Q: What does SOGGA give for the neutral As vacancy (site 2 of 3) in In2Ga4As5Sb (C2) (24-atom supercell, elemental reference states) (remark: doubtful: it includes the strain energy of another functional's geometry)?
A: The formation energy is 2.52 eV.

Task: estimate the HSE06 result for Zr2Ge(100) (I4/mmm) (thickness t = 3.9 Å).
Answer: density of states within about 0.2 eV of the Fermi level 0.929 states/eV per atom

Task: estimate the TM result for Zn2HgSe3 (P1) (remark: doubtful: it includes the strain energy of another functional's geometry).
Answer: formation energy -0.36 eV per atom

Task: estimate the PBEsol result for Y6As2P3Bi (C2).
Answer: density of states within about 0.4 eV of the Fermi level 0.163 states/eV per atom and energy of mixing from Y6As5Bi and Y6P5Bi in the C2/m structure 4.784 meV/atom

Task: estimate the PET-OMAD-S (machine-learned potential) result for Hf3Nb3Pd4Al6 (Amm2).
Answer: shear modulus (Hill average) 47.85 GPa, Young's modulus (Hill average) 129.2 GPa, highest zone-centre vibration of the computed cell 321.3 cm⁻¹, energy of mixing from Hf3Pd2Al3 and Nb3Pd2Al3 in the P-62m structure 12.13 meV/atom, Poisson's ratio (Hill average) 0.350 and longitudinal speed of sound in a polycrystal 4.950 km/s

Task: estimate the HSE06 result for the neutral C vacancy (site 4 of 5) in NbSi4C5 (R3m) (40-atom supercell, elemental reference states) (remark: doubtful: it includes the strain energy of another functional's geometry).
Answer: formation energy 1.88 eV

Task: estimate the PBEsol result for KAuI4(001) (P21/c) (thickness t = 6.8 Å).
Answer: ionization energy 5.28 eV

Q: What does r²SCAN give for a Br substitutional on Se (site 1 of 3) in Sc4SSe5 (C2/m) (site fraction 1/15)?
A: The substitution energy is -0.33 eV.